{"compound": "YSc2Pt", "space_group": "Cmcm", "method": "r2SCAN", "Y 4d partial density of states at the Fermi level per eV per Y atom": 1.38, "Sc 3d partial density of states at the Fermi level per eV per Sc atom": 1.30, "Pt 5d partial density of states at the Fermi level per eV per Pt atom": 0.14}
{"compound": "Ga3MoPd12", "space_group": "P4/mmm, No. 123", "method": "r2SCAN", "Mo 4d partial density of states at the Fermi level per eV per Mo atom": 1.44, "Pd 4d partial density of states at the Fermi level per eV per Pd atom": 0.52, "Ga 4s partial density of states at the Fermi level per eV per Ga atom": 0.13, "Ga 4p partial density of states at the Fermi level per eV per Ga atom": 0.14}
{"compound": "C8H28Cu2N12O6S6", "space_group": "P-1, No. 2", "method": "r²SCAN with spin–orbit coupling", "SOC-corrected r2SCAN band gap [eV]": 2.02}
{"compound": "Ca2Ir3ZnGa4", "space_group": "P-4m2", "method": "r2SCAN", "EFG Vzz (Ca) [×10²¹ V/m²]": 2.09, "Ca quadrupolar asymmetry parameter ηQ": 0.25, "magnitude of e²qQ/h at the Ca site [MHz]": 2.06, "maximum calcium nuclear quadrupole resonance (NQR) frequency [MHz]": 0.439, "EFG Vzz (Zn) [×10²¹ V/m²]": 4.89, "Zn quadrupolar asymmetry parameter ηQ": 0.00}
{"compound": "AuF4Pb", "space_group": "P-1, No. 2", "method": "r²SCAN+rVV10", "Bader volume averaged over Pb sites [Å^3]": 20.5, "Bader volume averaged over Au sites [Å^3]": 18.9, "Bader volume averaged over F sites [Å^3]": 13.9}
{"compound": "Ag2GeSnTe4", "space_group": "Fmm2, No. 42", "method": "r²SCAN+rVV10", "formation energy from the elements [eV atom⁻¹]": -0.06}
{"compound": "ClCuLi4O15V5", "space_group": "P4, No. 75", "method": "r²SCAN+U", "n(Cu 3d) per atom summed over filled states": 9.2, "occupied Cu 3d band centre relative to the VBM [eV]": -3.68, "n(V 3d) per atom summed over filled states": 2.9, "occupied V 3d band centre relative to the VBM [eV]": -3.83, "n(O 2p) per atom summed over filled states": 4.8, "occupied O 2p band centre relative to the VBM [eV]": -2.86}
{"compound": "CuInCr4Te8", "space_group": "F-43m", "method": "r²SCAN+rVV10", "remark": "metallic, and in good metals electrons carry most of the heat", "ratio of bulk to shear moduli (K/G)": 2.30, "longitudinal speed of sound [km s⁻¹]": 3.85, "shear wave velocity [km s⁻¹]": 2.02, "average sound speed v_avg [km s⁻¹]": 2.26, "Debye temperature θD [K]": 225, "minimal lattice thermal conductivity (k_min) [W/m-K]": 0.49}
{"compound": "Sc3Ru3SiSb2", "space_group": "P-62m", "method": "r2SCAN", "imaginary dielectric function ε2 (interband only) at 0.5 eV": 15, "imaginary dielectric function ε2 (interband only) at 0.75 eV": 11, "imaginary dielectric function ε2 (interband only) at 1 eV": 11, "imaginary dielectric function ε2 (interband only) at 1.25 eV": 16, "imaginary dielectric function ε2 (interband only) at 1.5 eV": 18, "imaginary dielectric function ε2 (interband only) at 2 eV": 19}
{"compound": "ScSn2Zn2", "space_group": "Cmcm, No. 63", "method": "r2SCAN", "shortest Zn–Zn distance [Å]": 2.60, "nearest-neighbour Zn–Sn distance [Å]": 2.79, "shortest Sn–Sn distance [Å]": 2.98, "nearest-neighbour Sc–Sn distance [Å]": 3.02}
{"compound": "Co2InLa5", "space_group": "Immm, No. 71", "method": "r2SCAN", "density of states at the Fermi level [per eV per atom]": 1.02}
{"compound": "AcCs2Np3O12", "space_group": "C2/m, No. 12", "method": "r²SCAN+U", "magnetization M [Bohr magnetons per atom]": 0.00}